When a single Sb adatom on Rh(110) is calculated with PBEsol, the distance to the nearest Rh atom (at the easiest hop's saddle) is 2.49 Å, the height above the clean surface's outermost atom (at the easiest hop's saddle) is 1.43 Å, the Bader charge (at the easiest hop's saddle) is 0.41 e and the magnitude of its Hirshfeld spin moment (at the easiest hop's saddle) is 0.00 μB.